DFT results

* BaSrMg<sub>2</sub>Bi<sub>4</sub> [I4mm], substitutional arsenic on the bismuth site (AsBi) (site 2 of 3), 1/20 substitution: DFT (PBEsol) substitution energy E<sub>sub</sub> -0.44 eV